{"compound": "diamond cubic Si", "space_group": "Fd-3m", "system": "Ge on Si's site next to N on Si's site, charge 0, spin 1/2, about C3v symmetry, nucleus: Si with 4 Si at 2.35 to 2.36 Å, 7.6 Å from the atom with the most spin, mean of 3 alike", "method": "DFT-HSE06", "remark": "sensitive to the k-mesh; the isotropic part lacks core polarization", "isotropic ²⁹Si hyperfine coupling a [MHz]": -6.71, "axial ²⁹Si hyperfine coupling b (A∥ = a + 2b) [MHz]": -0.73}
{"compound": "4H-carborundum", "space_group": "P6₃mc", "system": "chromium incorporated on the silicon sublattice, 4H polytype, charge +1, spin 1/2, on the hexagonal site of Si, about C1 symmetry, nucleus: Si with 4 C at 1.88 to 1.91 Å, 3.1 Å from the atom with the most spin, mean of 3 alike", "method": "r²SCAN on HSE06 geometries", "remark": "the isotropic part lacks core polarization", "isotropic ²⁹Si hyperfine coupling a [MHz]": -19.5, "axial ²⁹Si hyperfine coupling b (A∥ = a + 2b) [MHz]": -1.15}
{"compound": "β-Si3N4", "space_group": "P63/m", "system": "As on N's site, charge +1, spin 1/2, on the N site with 3 Si at a mean 1.73 Å, about C3h symmetry, nucleus: Si with 4 N at 1.72 to 1.74 Å, 3.98 Å from the atom with the most spin, mean of 6 alike", "method": "PBEsol on HSE06 geometries", "remark": "this charge is never the stable one; the isotropic part lacks core polarization", "isotropic ²⁹Si hyperfine coupling a [MHz]": -0.92, "axial ²⁹Si hyperfine coupling b (A∥ = a + 2b) [MHz]": -0.20}
{"compound": "α-quartz silicon(IV) oxide", "space_group": "P3₂21", "system": "aluminum incorporated on the silicon sublattice complexed with nitrogen incorporated on the oxygen sublattice, charge 0, spin 1, about C1 symmetry, nucleus: Si with 3 O at 1.59 Å and 1 N at 1.77 Å, 1.77 Å from the atom with the most spin", "method": "r²SCAN on HSE06 geometries", "remark": "the isotropic part lacks core polarization", "isotropic ²⁹Si hyperfine coupling a [MHz]": 30.6, "axial ²⁹Si hyperfine coupling b (A∥ = a + 2b) [MHz]": -0.77}